Simulation summary

Calculations on SiH₂Cl adsorbed on the I-precovered Si-terminated C54-TiSi₂(111) surface (5.9 I/nm²) (lateral cell area: 1.36 nm²) with r²SCAN+rVV10//rev-vdW-DF2 (remark: the same calculation in rev-vdW-DF2 missed its lab check on clean surfaces; the layer has a lower arrangement that the search missed) yield a formation energy E_f with respect to gaseous SiH₄, HCl and H₂ of -0.80 eV and an adsorption energy difference from the bare surface (positive if weaker) of 0.54 eV.
Calculations on the reaction Si-O + H2S → Si-SH + H-O of one molecule with one Si-O bond in Si₄₂C₁₀O₆₄ model of amorphous silicon oxycarbide containing 9 at.% carbon and no hydrogen (site selected for a low-energy activated complex, Si–O distance 1.68 Å, first shell of 3 O and 1 C for the attacked Si and 2 Si for the leaving O, Si–O–Si = 125°) with transition-state theory on r²SCAN+rVV10 (remark: not checked against measurements; the glass is a bond-switching model; may be several orders of magnitude too high; no tunnelling or back reaction) yield a log10 of the first-order rate constant in s⁻¹ at 25 °C for a molecule adjacent to the bond of -3.8 and a log10 per-bond rate (s⁻¹, equilibrated with 1 bar of gas, 25 °C) of -3.8.
Calculations on the elementary step SiH₂F* + * → SiHF* + H* on Pt(111) with rev-vdW-DF2 (remark: the saddle is mainly another motion than the bond's breaking) yield a r(Si···H) of the scissile bond in the transition structure of 1.50 angstrom, a magnitude of the TS imaginary frequency with the slab atoms held fixed of 43 cm^-1, a q_Bader(ads) at the TS of 0.57 e and a ZPE correction to the forward barrier of -0.01 eV.
With binary-encounter-Bethe (BEB) theory on G0W0 levels//ωB97X-D3(BJ), we obtain for gaseous TeMe(CF3) (name: methyl(trifluoromethyl)tellurium) (remark: not checked against measurements) a total ionization cross section at an incident electron energy of 10 eV of 0.381 Å², a total ionization cross section at an incident electron energy of 12 eV of 0.986 Å², a total ionization cross section at an incident electron energy of 15 eV of 2.12 Å², a total ionization cross section at an incident electron energy of 20 eV of 4.43 Å², a total ionization cross section at an incident electron energy of 30 eV of 8.28 Å² and a total ionization cross section at an incident electron energy of 50 eV of 11.7 Å².
With r²SCAN ΔSCF on r²SCAN+rVV10 geometries, we obtain for an F atom (in F6Mo; bonded to Mo; one of 3 alike) of reacted MoF6 (turned into F6MoO (with O from the slab, on Zn)) on hydroxylated wurtzite ZnO(101̄0), with 3.0 terminal OH, 3.0 bridging OH and 3.0 H₂O per nm² of surface (surface coverage 0.75 nm⁻²) (remark: not checked against measurements; other products may be lower) a F 1s core-level shift (CLS) from the line of F bound to Mo in gas-phase MoF₆ of -3.92 eV, a F 1s CLS in the initial-state approximation, relative to F bonded to Mo in isolated MoF₆ molecules of -2.85 eV and a final-state contribution to the F 1s core-level shift relative to F bonded to Mo in gas-phase MoF₆ of -1.07 eV.
Calculations on the (Si_Al–C_O) defect complex in corundum (alumina) (charge +2, spin 1/2, about C1 symmetry, nucleus: O with 3 Al at 1.88 to 2.00 Å and 1 Si at 1.92 Å, 2.75 Å from the atom with the most spin) with r²SCAN on HSE06 geometries (remark: in a test radical the isotropic part was over 25% off the all-electron value) yield a ¹⁷O isotropic hyperfine coupling constant of -11.4 MHz and an electron–nuclear dipolar coupling constant T for ¹⁷O (A∥ = A_iso + 2T) of -3.63 MHz.
Calculations on an Zr atom occupying an Ni site in amorphous Ni₅₀Zr₅₀ (unweighted average over sites) with PBEsol on r²SCAN geometries (remark: not checked against measurements; a learned potential made the glass; only 1 site gave a value; sites were chosen for an easy hop of the host's atom) yield a binding energy to a neighboring Ni vacancy (positive = attractive) of -0.01 eV and a migration barrier into a neighboring Ni vacancy of 0.11 eV.
With r2SCAN, we obtain for the recoil ejection of ZnF from the surface of F-modified a-InGaZnO₄ (O → 2 F, 3.4 per nm²), initially bare (kick along the outward normal to the group ZnF as a whole with ligands that it shared with its neighbours, which has 2 Zn-O, 2 Zn-F and 1 F-Ga bonds to the surface and whose Zn lies 1.20 Å below the highest atom, 1.16 nm² cell at 0 K) (remark: a learned potential made the glass) a mean length of its Zn–O bonds with the surface prior to the kick of 1.98 angstrom, a mean length of its Zn–F bonds with the surface prior to the kick of 2.07 angstrom, a F–Ga distance (bond to the surface, before recoil) of 1.88 angstrom, a r(Zn–F) within the group, before the kick of 1.97 angstrom, a pre-recoil total Bader charge of the fragment of 0.70 e and a Bader effective charge of the struck zinc atom before momentum transfer of 1.42 e.
With rev-vdW-DF2, we obtain for solid Fe(C5H4F)2 (C5H4F has SMILES Fc1cc[cH-]c1) (molecular crystal, space group P21/c, 4 formula units per primitive cell) (remark: this method missed its lab check on differences between like compounds; probably too high, as the crystal has no thermal expansion or disorder) a molar sublimation entropy Δ_subS_m(298 K, 1 bar) of 203 J/(mol K).
With LAK on r²SCAN geometries, we obtain for an O atom (bonded to 1 In and 2 Ga at 1.83 to 2.10 Å) in a-InGaO (In:Ga = 1:5) (non-defective cell, melt-quench realization 5) (remark: such values missed their lab check; a learned potential made the glass) a ¹⁷O C_Q of 4.77 MHz.
With RPBE//rev-vdW-DF2, we obtain for the reaction Cu(P(CH3)3)* → Cu* + P(CH3)3* on Al/Cu-terminated η2-CuAl(001) (axes b < c < a) (remark: this method puts whole depositions too far uphill) a ΔE_rxn (species adsorbed separately) of 0.43 eV.
Calculations on W_Ga in β-gallium oxide (charge +1, spin 1, on the Ga site with 6 O at a mean 2.00 Å, about C1 symmetry, nucleus: Ga with 4 O at 1.82 to 1.87 Å, 3.36 Å from the atom with the most spin) with PBEsol on HSE06 geometries yield a nuclear quadrupole coupling constant (NQCC) of gallium-69 of 19.1 MHz and a site spin magnetisation (Voronoi-cell integration) of 0.008 electrons.